Simulation summary

| compound | system | method | remark | log10 of the forward rate constant in s⁻¹ at 200 °C | log10 of the forward rate constant in s⁻¹ at 300 °C | log10 of the forward rate constant in s⁻¹ at 400 °C | log10 of the reactive sticking coefficient at 300 °C, neglecting site blocking by the layer |
|---|---|---|---|---|---|---|---|
| the reaction Ir(hfac)(CO)2* → Ir(CF3C(O)CC(CF3)O)(CO)2* + H* on Ir(111) precovered with 5.0 O per nm² | 1.61 nm² cell, hfac: hexafluoroacetylacetonate | harmonic transition-state theory on rev-vdW-DF2 | this method missed its lab check on clean surfaces' barriers; the barrier may be far too high, as the path may not begin at the reactant's lowest pose; may be too fast, as any rise to the separated fragments isn't counted | 0.7 | 2.8 | 4.3 | 0.0 |